Simulation summary

compound & symmetry & case & functional & remark & result \\
\hline
SiH2I2* → SiHI2* + H* over Si-terminated CoSi2(111) in the presence of 6.3 CH2CHCH2 per nm² & - & lateral cell area: 1.12 nm² & rev-vdW-DF2 & the surface itself rearranges; the layer rearranges into a higher form than its reference, and a lower one may exist; the search may have missed a lower arrangement of the layer; the barrier may be too low, as DFT didn't follow the whole path & Si–H distance in the transition state, breaking bond 2.03 Å; modulus of the imaginary harmonic frequency of the transition structure on a rigid slab 670 1/cm; net Bader charge on the adsorbate in the activated complex -0.38 e; ZPE correction to the forward barrier -0.11 eV \\
m-ZrO2 & - & Au at the Zr position (Au_{Zr}), N↑ − N↓ equivalent to 0 μB at q = +1 and 1 μB at q = 0 & HSE06 & one charge is never the lowest (negative U); such energies were too low in their lab check & E_em for electron capture at q = +1 (vertical, if radiative) 0.95 eV \\
Ti–O bond cleavage in Ti(OH)3-OTi(OH)3 (a cluster model of TiO2) by HF2⁻ in aqueous solution & - & pathway with the entering group first bound to the metal, at 1 M etchant with 2 more explicit waters & LC-ωPBE-D3(BJ)/SMD//B3LYP-D4 & this method missed its lab check; the metal has fewer neighbors than in many solids, so may react far more easily than its film; the metal may hold too few waters; ωB97M-V's barriers on metals are below measured ones; forms with a further bridge, which can be much lower, were left out & Gibbs free energy barrier at 25 °C (largest rise from the reactants or any preceding minimum) 43.0 kJ mol⁻¹; decadic logarithm of the Eyring–Polanyi rate per bond in s⁻¹ at 25 °C with etchant at 1 mol dm⁻³ 5.3 \\
bare (111)-oriented rhodium surface & - & ordered monolayer of the carboxylic acid C9H18O2 (R-COOH → RCOO* + ½ H2, R = octyl), grafting density 4.02 molecules/nm², 1 per simulation cell & r2SCAN+rVV10 on rev-vdW-DF2 geometries & this kind of calculation missed its lab check; such changes were mostly too negative & WF shift vs. uncoated substrate -1.36 eV \\
amorphous InGaZnO_x (In/Ga/Zn molar ratio 3/1/2) & - & O atom (neighbours In at 2.09 Å (which has 6 O), Zn at 2.15 Å (5 O), In at 2.21 Å (6 O), In at 2.29 Å (6 O)), pristine structure from quench run 7, 1 eV line broadening, absolute energy scale set by the measured peak of ZnO & LAK with a full core hole on r2SCAN geometries & not checked against measurements; a learned potential made the glass & O K-edge XAS peak cross-section (1st of 2 peaks) 1.00 Mb; cross section at the 2nd of 2 maxima in the O K-edge NEXAFS 0.80 Mb \\
extra Rh atom in phosphosilicate glass with one P to eight Si & - & 0 charge state, average over supercells & DD-PBE0 on r2SCAN geometries & not checked against measurements; the glass is a bond-switching model & energy barrier to migrate 10 Å from the most stable site 1.57 eV \\
SiH3Cl* → SiH3* + Cl* elementary reaction on Si-terminated IrSi ((011) facet, axes b < a < c) with an F precoverage of 5.1 per nm² & - & lateral cell area: 1.57 nm² & rev-vdW-DF2 & not checked against measurements; it may split as it lands & energy of reaction with all species adsorbed separately -0.81 eV \\
a-Ga-Zn-O (cation ratio Ga:Zn = 2:1) & - & O atom (bonded to 3 Ga; to 3 Ga and 1 Zn without the defect; 2.96 Å from the defect) at interstitial H (charge +1; as a hydroxyl; nearest metals Ga at 2.3 Å, Ga at 2.4 Å, Ga at 2.6 Å, Ga at 3.3 Å and Ga at 3.3 Å) & r²SCAN & not checked against measurements; a learned potential made the glass; without the cell's charged background, about 0.2 eV higher per unit of positive charge; with the core hole its sign may differ & initial-state O 1s core-level shift (CLS) from the mean O binding energy in the defect-free film 0.34 eV; initial-state chemical shift of the O 1s XPS binding energy from the same atom's defect-free value 0.10 eV \\
a bilayer of GaSe-type GaInS2 (S-Ga-In-S from the bottom) on ZrS2 with its upper layer shifted 5/6 of the cell's long diagonal from AbC CbbC stacking & - & sites lettered from the bottom, anions in capitals, strained to a common lattice, AbC AccA is at 1/3 & r2SCAN+rVV10 & not checked against measurements & energy relative to AbC AccA stacking 47.03 meV per unit cell; interlayer gap Δz between the interfacial atomic planes 3.433 Å; potential step ΔV (upper minus lower vacuum) -335.1 mV \\
reaction Ru(chd)(CO)3* → Ru(cyclo[CH2CHCHCHCHCH])(CO)3* + H* on Al-terminated RuAl(100) precovered with 6.2 CH3 per nm² & - & 1.61 nm² cell, chd: 1,3-cyclohexadiene & RPBE//rev-vdW-DF2 & the barrier may be too high, as the path starts above the reactants' lowest state; it binds differently on the clean surface & difference in gas-referenced transition-state energy between the covered and clean surfaces (covered − clean) 3.96 eV \\
bare β-Si3N4 (10-10) surface & - & F atom (in F4W; bonded to W; one of 4 alike) of reacted WF6 (split into F4W (on N) and 2 × F (on Si)), adsorbate coverage of 0.76 per nm² & r2SCAN on r2SCAN+rVV10 geometries & other products may be lower & Bader atomic charge q(F) in the electronic ground state -0.60 e; range (max − min) of F 1s shifts over like atoms in the initial-state approximation 0.06 eV \\
Mo2N & I41/amd, No. 141 & Sb at the N position (Sb_{N}) & r²SCAN & - & net Bader charge of antimony -0.55 e; μ(Sb) 0 μB; relaxation volume 24.2 Å³; d_min(Sb-Mo) 2.43 Å; d_min(Sb-N) 2.89 Å \\